Within GGA-PBE, Ti2WHfO8 (space group Cmm2, No. 35) is found to have an average DOS within approximately ±0.4 eV of the Fermi level of 0.394 states/eV per atom, a spin polarisation of the electronic states near the Fermi level of 34.56 % and a highest spin moment of any atom of 0.624 μ_B.